Computed values

Crystal & Symmetry & Method & Energy separation to the next valence band of the same spin [eV] \\
\hline
PbMnSn$_2$Cl$_8$ & No. 2 & r²SCAN+U+rVV10 & 0.08 \\
SrCa$_2$RhO$_5$ & No. 71 & r²SCAN & 0.01 \\
CsKHgF$_6$ & No. 156 & r²SCAN & 0.05 \\
Co$_3$VSe$_2$S$_2$ & No. 35 & r²SCAN & 0.01 \\